Computed values

F-modified TiN(100) (N → 3 F, 5.6 per nm²), initially bare, recoil ejection of F from the surface, kick along the outward normal to the F atom, which has 3 F-Ti bonds to the surface and lies 2.81 Å below the highest atom, 0.71 nm² cell at 0 K, one trajectory after a recoil of 10.77 eV
functional: r2SCAN molecular dynamics
force pulling the F atom back toward the surface at 5.21 fs: 2.01 eV/Å
force pulling the F atom back toward the surface at 10.69 fs: 3.24 eV/Å
force pulling the F atom back toward the surface at 15.65 fs: 3.91 eV/Å
force pulling the F atom back toward the surface at 22.46 fs: 3.14 eV/Å
force pulling the F atom back toward the surface at 30.44 fs: 1.69 eV/Å
force pulling the F atom back toward the surface at 37.9 fs: 0.93 eV/Å

α-cristobalite SiO₂(101) at a coverage of 4.9 F/nm², recoil ejection of F from the surface, kick 50° from the outward normal at a random open azimuth to the F atom, which has 1 F-Si bond to the surface and is outermost, 1.63 nm² cell at 0 K, one trajectory after a recoil of 8.901 eV
functional: r2SCAN molecular dynamics
force pulling the F atom back toward the surface at 10.42 fs: 3.71 eV/Å
force pulling the F atom back toward the surface at 26.93 fs: 1.12 eV/Å
force pulling the F atom back toward the surface at 54.54 fs: -0.15 eV/Å
force pulling the F atom back toward the surface at 78.94 fs: -0.01 eV/Å
force pulling the F atom back toward the surface at 106.19 fs: 0.04 eV/Å